{"formula": "loss of one I atom from adsorbed SiHI to the Co/Si-terminated CoSi₂(110) surface, leaving SiH* and I*", "xc": "harmonic transition-state theory on optB88-vdW//rev-vdW-DF2", "remark": "the same calculation in rev-vdW-DF2 missed its lab check on barriers", "base-10 logarithm of the forward reaction rate constant in s⁻¹ at 200 °C": 10.9, "base-10 logarithm of the forward reaction rate constant in s⁻¹ at 300 °C": 11.2, "base-10 logarithm of the forward reaction rate constant in s⁻¹ at 400 °C": 11.4, "base-10 logarithm of the per-site reverse rate constant in s⁻¹ at 300 °C and unit coverages": 6.5}
{"formula": "silicon-I", "case": "aluminum–zinc defect pair (Al_{Si}–Zn_{Si}), total magnetic moment 1 μB for q = 0 and 0 μB for q = -1", "xc": "HSE06", "remark": "such values missed their lab check", "reorganisation energy λ for q = 0, starting at the q = -1 equilibrium geometry [eV]": 0.04, "HR factor, q = 0, starting at the q = -1 geometry": 1.8, "effective phonon frequency ħΩ for charge state 0 in the 0/-1 configuration coordinate diagram [meV]": 21, "reorganisation energy λ for q = -1, starting at the q = 0 equilibrium geometry [eV]": 0.07, "HR factor, q = -1, starting at the q = 0 geometry": 2.9, "effective phonon frequency ħΩ for charge state -1 in the 0/-1 configuration coordinate diagram [meV]": 26}
{"formula": "alpha-cristobalite SiO₂ (101) surface carrying 4.9 × 10¹⁴ single silanols/cm²", "case": "band of the Si-O stretch of OH bonded to Hf and Si (one mode per cell) at the reacting site after the step Hf-O-H* + SiH3(NiPr2) → Hf-O-SiH3* + HNiPr2 (earlier: HfCl4 binds at O-H and loses Cl as HCl, then H2O replaces the grafted group's Cl with OH, releasing HCl (three times)), supercell cross-section 1.6 nm²", "xc": "rev-vdW-DF2", "remark": "such values missed their lab check in r2SCAN+rVV10; the product may have lower forms", "ν̃_harm [cm^-1]": 822}
{"formula": "rhombohedral lanthanum aluminate", "case": "aluminum vacancy defect, total magnetic moment 1 μB for q = 0 and 0 μB for q = -1", "xc": "r2SCAN + one-dimensional multiphonon theory with HSE06 coupling", "remark": "the same atoms are lower as another defect; one charge is never the lowest (negative U); the spin is unsure; from an extrapolated curve; such values missed their lab check badly, and real capture can be far faster", "direct multiphonon hole capture cross-section at 300 K, charge state -1 [cm²]": 5.3e-15}
{"formula": "Ga₂O₃ (amorphous)", "case": "Ga atom (bonded to 5 O; 3.31 Å from the defect) at an O vacancy holding one H (charge +1; as H on metal; the missing O was bonded to 3 Ga; nearest metals Ga at 1.9 Å, Ga at 2.2 Å, Ga at 2.6 Å, Ga at 2.7 Å and Ga at 2.9 Å)", "xc": "HSE06 on r2SCAN geometries", "remark": "such values missed their lab check; a learned potential made the glass", "nuclear quadrupole coupling constant C_Q of ⁷¹Ga [MHz]": 10.7}
{"formula": "bare monoclinic HfO₂(1̄11)", "case": "reaction Ta(NMe2)5 → Ta(NMe2)4* + NMe2* (dissociative adsorption), periodic surface cell, 1.31 nm²", "xc": "RPBE//r2SCAN+rVV10", "remark": "not checked against measurements", "adsorption energy before reaction (negative if bound) [eV]": 1.25, "energy of the product relative to the separated reactants [eV]": 0.98, "reaction energy for the lowest-energy site found, from separated reactants to product [eV]": 0.63}
{"formula": "one Br atom on free-standing graphene with a single C vacancy whose 3 rim atoms are replaced by N", "xc": "r2SCAN+rVV10", "remark": "barely checked against measurements", "E_ads at the preferred site (vs. isolated atom, > 0 if bound) [eV]": 1.00, "E_ads(½ Br₂) at the deepest site [eV]": 0.16, "deepest-site energy referenced to an adatom on the defect-free sheet [eV]": -0.26}
{"formula": "(2×1) Si₀.₅Ge₀.₅(100) with one hydrogen atom chemisorbed on each atom of the surface dimers", "case": "etch step (*Ge)(*Si)(*SiH)Ge(OH) + H2O(g) + H2O(g) → (*Si)(*SiH)Ge(OH)2 + *GeH + H2O(g) (H2O breaking the Ge-Ge back bond, with a second H2O as the proton's relay), Ge centre, starting bond lengths Ge–O 1.81 Å, Ge–Si 2.40 Å, Ge–Si 2.47 Å, Ge–Ge 2.45 Å, 2.45 Å bond cleaved, surface area per cell 1.22 nm²", "xc": "HSE06-D3(BJ)//r2SCAN+rVV10 with a ωB97M-V cluster correction", "remark": "r2SCAN+rVV10 missed its lab check on barriers; one random arrangement of the alloy", "energy barrier from the adsorbed reactants to the transition state [eV]": 2.31, "transition-state energy relative to the separated reactants [eV]": 1.40, "activation energy of the reverse reaction starting from the adsorbed products [eV]": 1.29}
{"formula": "Nb single atom + V_S(top) + V_S(bottom), nearest pair, in free-standing 1T-HfS₂ monolayer", "xc": "HSE06+rVV10 on r2SCAN+rVV10 geometries", "remark": "the same calculation in r2SCAN+rVV10 missed its lab check", "E_bind at the most favourable binding site, free-atom reference, positive when bound [eV]": 5.51, "relative energy of the permeation transition state (reference: isolated atom) [eV]": -3.18, "energy of the lowest-energy site referenced to the adatom on the pristine sheet [eV]": -1.01, "relative energy of the pass-through transition state (zero: adatom on pristine sheet) [eV]": 1.32}
{"formula": "La at the Mo(001)/TiN(001) coincidence interface", "case": "areal solute density 1/0.79 nm⁻², commensurate 8:9 surface cells, θ = 45°, ε(TiN) = -0.7%, -0.7%", "xc": "PBEsol", "remark": "not checked against measurements; an idealized interface, with no sites tried inside the TiN", "lowest segregation energy, referenced to a substitutional site in bulk Mo (negative values favour segregation) [eV]": -2.99}
{"formula": "adlayer of iPr-amd on Al/Cu-terminated η2-CuAl(001) (axes b < c < a)", "case": "1.48 nm² cell, iPr-amd: N,N'-diisopropylacetamidinate", "xc": "rev-vdW-DF2", "remark": "not checked against measurements", "average formation energy per adsorbate at a coverage of 0.7 nm⁻², relative to gas-phase CH₄, NH₃ and H₂ [eV]": 4.52, "average formation energy per adsorbate at a coverage of 1.4 nm⁻², relative to gas-phase CH₄, NH₃ and H₂ [eV]": 4.48, "average formation energy per adsorbate at a coverage of 2.0 nm⁻², relative to gas-phase CH₄, NH₃ and H₂ [eV]": 5.08}
{"formula": "amorphous oxide of Ga and Zn in the atomic ratio 1:5", "case": "Zn atom (bonded to 4 O; 3.63 Å from the defect) at an O vacancy holding one H (charge +1; as H on metal; the missing O was bonded to 1 Ga and 3 Zn; nearest metals Ga at 1.7 Å, Zn at 2.0 Å, Zn at 2.3 Å, Zn at 2.4 Å and Zn at 3.4 Å)", "xc": "r2SCAN", "remark": "such values missed their lab check; a learned potential made the glass", "nuclear quadrupole coupling constant C_Q of ⁶⁷Zn [MHz]": 21.6, "quadrupolar asymmetry parameter η_Q": 0.28}